With PBEsol, we obtain for a Tl-for-Cd substitution (Tl_Cd) (site 1 of 4) in Cd4Zn3Te7 (R3m, no. 160) (1 out of 12) a substitutional energy of 1.15 eV.
Calculations on Ni substituting for Rh in La6RhCo (R-3) (1 in 4) with r2SCAN yield a substitutional energy of 1.28 eV.
Calculations on Hf substituting for Sc (site 1 of 4) in Sc9ZrIn2 (P4/mmm) (1 in 18) with WC (remark: doubtful: it includes the strain energy of another functional's geometry) yield a substitutional energy of 0.03 eV.
With r2SCAN, we obtain for a La-for-Sr substitution (La_Sr) in Sr2Au3Al6 (P31m, no. 157) (1 out of 6) a substitutional energy of -0.64 eV.
With SevenNet-0 (machine-learned potential), we obtain for a Hf-for-Na substitution (Hf_Na) (next to 8 Na) in Na5Li3 (Im-3m, no. 229) (1 out of 20) a substitutional energy of 3.08 eV.
With optB86b-vdW, we obtain for Al substituting for Bi in skippenite (Bi2Se2Te) (R-3m) (1 in 14) (remark: doubtful: it includes the strain energy of another functional's geometry) a substitutional energy of -0.53 eV.
Calculations on a Mn-for-Ti substitution (Mn_Ti) in TiTaAlC (P-6m2, no. 187) (1 out of 8) with r2SCAN yield a substitutional energy of 1.82 eV.
Calculations on a Ni-for-Cu substitution (Ni_Cu) in ZrCuGe (P4/nmm, no. 129) (1 out of 8) with MACE-MPA-0 (machine-learned potential) yield a substitutional energy of -0.56 eV.